rVV10 run on Co2Ga2Se5 [P-3m1], at 1.5 GPa finished: a-axis length = 3.745 angstrom, lattice constant c = 15.42 angstrom, mass per unit volume = 5.784 g/cc, mean nearest-neighbour (NN) spacing = 2.449 angstrom, smallest first-neighbour distance of cobalt = 2.397 angstrom, first-shell Co bond distance (max.) = 2.646 angstrom
rVV10 run on trigonal FePb2C6P6 [No. 147] finished: a-axis length = 7.780 angstrom, lattice constant c = 6.611 angstrom, mass per unit volume = 3.490 g/cc, mean nearest-neighbour (NN) spacing = 1.817 angstrom
HSE06+D3 run on Xe [Fm-3m], at 4.5 GPa finished: a-axis length = 5.516 angstrom, mass per unit volume = 5.197 g/cc, mean nearest-neighbour (NN) spacing = 3.900 angstrom, mean Xe-site bond distance (CN = 12) = 3.900 angstrom; vs expt.: Xe (fcc, Fm-3m) at ambient pressure: density 3.77 g/cm³
r2SCAN meta-GGA run on tetragonal Zr5WZn2 [No. 139], -1% (110) biaxial strain finished: a-axis length = 4.900 angstrom, lattice constant c = 12.99 angstrom, mass per unit volume = 8.209 g/cc, mean nearest-neighbour (NN) spacing = 2.930 angstrom, smallest first-neighbour distance of zinc = 2.922 angstrom, first-shell Zn bond distance (max.) = 3.513 angstrom
r2SCAN meta-GGA run on trigonal Mg6Rh2Pt [No. 164], +1% (0001) biaxial strain finished: a-axis length = 4.551 angstrom, lattice constant c = 8.445 angstrom, mass per unit volume = 5.992 g/cc, mean nearest-neighbour (NN) spacing = 2.659 angstrom, smallest first-neighbour distance of platinum = 2.542 angstrom, first-shell Pt bond distance (max.) = 2.739 angstrom
DFT (PBEsol) run on CsUAuSe3 [Cmcm] finished: a-axis length = 4.124 angstrom, unit-cell edge length b = 15.84 angstrom, lattice constant c = 10.54 angstrom, mass per unit volume = 7.768 g/cc, mean nearest-neighbour (NN) spacing = 2.778 angstrom
r2SCAN meta-GGA run on VWZn [P3m1], -2% biaxial strain in the (11-20) plane finished: a-axis length = 4.355 angstrom, lattice constant c = 2.516 angstrom, mass per unit volume = 11.85 g/cc, mean nearest-neighbour (NN) spacing = 2.516 angstrom, smallest first-neighbour distance of zinc = 2.516 angstrom, first-shell Zn bond distance (max.) = 3.086 angstrom
r2SCAN meta-GGA run on monoclinic Pt2Ni3Al5 [No. 10], uniaxially strained by -2.4% along [001] finished: a-axis length = 6.489 angstrom, unit-cell edge length b = 3.070 angstrom, lattice constant c = 6.412 angstrom, mass per unit volume = 9.115 g/cc, mean nearest-neighbour (NN) spacing = 2.516 angstrom, smallest first-neighbour distance of platinum = 2.586 angstrom
r2SCAN meta-GGA run on TaNbPtCo3 [R3m] finished: a-axis length = 4.770 angstrom
DFT (PBEsol) run on orthorhombic Co2Pt [No. 63], uniaxially strained by -1.2% along [100] finished: a-axis length = 7.760 angstrom, unit-cell edge length b = 4.478 angstrom, lattice constant c = 4.160 angstrom, mass per unit volume = 14.38 g/cc, mean nearest-neighbour (NN) spacing = 2.525 angstrom, smallest first-neighbour distance of cobalt = 2.518 angstrom
DFT (PBEsol) run on monoclinic CsVSe2 [No. 15], spin-restricted finished: a-axis length = 7.561 angstrom, unit-cell edge length b = 12.65 angstrom, lattice constant c = 5.728 angstrom, mass per unit volume = 4.465 g/cc, mean nearest-neighbour (NN) spacing = 2.672 angstrom
r2SCAN meta-GGA run on Nb6MoPd [Fmmm] finished: a-axis length = 6.499 angstrom, unit-cell edge length b = 6.502 angstrom, lattice constant c = 13.10 angstrom, mass per unit volume = 9.118 g/cc, mean nearest-neighbour (NN) spacing = 2.811 angstrom
r2SCAN meta-GGA run on cubic Cu7Sn [No. 225] finished: a-axis length = 7.428 angstrom, mass per unit volume = 9.133 g/cc, mean nearest-neighbour (NN) spacing = 2.626 angstrom
r2SCAN meta-GGA run on rhombohedral Zr3Mo2C2N3 [No. 160], under 5 GPa pressure finished: a-axis length = 3.233 angstrom, mass per unit volume = 7.700 g/cc, mean nearest-neighbour (NN) spacing = 2.207 angstrom, mean Zr-site bond distance (CN = 6) = 2.283 angstrom
r2SCAN meta-GGA run on trigonal Ba3SrFe2Se9 [No. 156] (remark: not the ground state) finished: a-axis length = 6.830 angstrom, lattice constant c = 10.99 angstrom, mass per unit volume = 4.947 g/cc, mean nearest-neighbour (NN) spacing = 2.692 angstrom, smallest first-neighbour distance of barium = 3.284 angstrom, first-shell Ba bond distance (max.) = 3.674 angstrom
r2SCAN meta-GGA run on rhombohedral CsLuCl2Br2 [No. 160], under 2 GPa pressure finished: a-axis length = 4.987 angstrom, lattice constant c = 26.31 angstrom, mass per unit volume = 4.735 g/cc, mean nearest-neighbour (NN) spacing = 2.830 angstrom, smallest first-neighbour distance of lutetium = 2.550 angstrom, first-shell Lu bond distance (max.) = 2.934 angstrom